First-principles data

Formula & Case & Method & Remark & Result & expt. \\
\hline
cadmium thiogallate (CdGa₂S₄) & -3% uniaxial strain along [100] & DFT-PBEsol & - & E_strain 2.415 meV/atom; uniaxial stress (tension positive) -1.060 GPa & - \\
delta-niobium mononitride & - & DFT (LDA) & doubtful: it includes the strain energy of another functional's geometry & E_form -1.41 eV per atom & NbN (hexagonal): formation enthalpy = -56.8 kcal/mol \\